Formula, Symmetry, System, Method, Remark, Surface energy [J/m²]
Ca2GaGeAs, P21/m, "(010) surface, 8.3 Å film", DFT-PBEsol, -, 0.81
V4Ru4Ni5, I4/m, "(101) surface, 10.4 Å film", DFT-r2SCAN, -, 2.78
(001) InCu2Si surface, "P21/m, No. 11", thickness t = 12.5 Å, MACE-MPA-0 (machine-learned potential), -, 0.49
(11-20) AlCu3Ni surface, "R3m, No. 160", thickness t = 6.5 Å, EAM (force field), -, 1.61
TiTa2Ru5Al2, P4/mmm, "(101) surface, 12.1 Å film", r²SCAN+rVV10, doubtful: it includes the strain energy of another functional's geometry, 3.43
(10-11) Cu2Hf surface, "P6/mmm, No. 191", thickness t = 20.1 Å, r²SCAN+SOC, doubtful: it includes the strain energy of another functional's geometry, 1.79
(001) AlAg2SrSe4 surface, "I222, No. 23", thickness t = 3.9 Å, DFT-PBEsol, -, 0.44
Ba2Sr6Ca, C2/m, "(100) surface, 18.7 Å film", DFT (LDA), doubtful: it includes the strain energy of another functional's geometry, 0.62
(010) Ga2InP2Sb surface, "Cm, No. 8", thickness t = 6.2 Å, DFT-HSE06, -, 0.66
(100) Mg2B surface, "C2/m, No. 12", thickness t = 10.8 Å, DFT-r2SCAN, -, 1.15
(11-20) AlGa4N2P3 surface, "R3m, No. 160", thickness t = 7.2 Å, SCAN+rVV10, doubtful: it includes the strain energy of another functional's geometry, 0.71
Zr2PtGa2, P4/mbm, "(100) surface, 9.7 Å film", DFT-PBEsol, -, 2.07
Pb3Zn2S5, C2/m, "(010) surface, 8.2 Å film", HSEsol+SOC, doubtful: it includes the strain energy of another functional's geometry, 0.21
(110) MoLuRa2O6 surface, "Fm-3m, No. 225", thickness t = 11.8 Å, DFT-r2SCAN, -, 1.33
SrRuNiSi2, I-4m2, "(100) surface, 6.0 Å film", HISS+SOC, doubtful: it includes the strain energy of another functional's geometry, 1.59
(11-20) B5PAs3Sb surface, "R3m, No. 160", thickness t = 6.8 Å, PET-OMat-S (machine-learned potential), -, 1.28